Calculated properties

[r²SCAN+rVV10 on rev-vdW-DF2 geometries] clean aluminum (111) surface, ordered monolayer of the carboxylic acid C7H6O2 (R-COOH → RCOO* + ½ H2, R = phenyl), grafting density 4.84 molecules/nm², 2 per simulation cell (remark: not checked against measurements): work function of the unfunctionalized surface = 4.16 eV